First-principles data

Crystal  Space group  Method  Computed smallest direct gap [eV]
rhombohedral AlInZn3Te6  R3  r²SCANh  2.069